Within r²SCAN, Hf5ScN4 (space group C2/m, no. 12) is found to have a DOS near EF (about ±0.2 eV) of 0.377 states/eV per atom.
Within BEEF-vdW, TaHf3P4 (space group P3m1, no. 156) is found to have a DOS near EF (about ±0.2 eV) of 0.329 states/eV per atom.
Within LDA, TlLi3 (space group Fm-3m, no. 225) is found to have a DOS near EF (about ±0.2 eV) of 0.367 states/eV per atom and an average vF of 8.853 10⁵ m/s.
CrZr6As2 (space group P-62m, no. 189) (at 20 GPa) was studied in r²SCAN, where its DOS near EF (about ±0.2 eV) equals 0.649 states/eV per atom.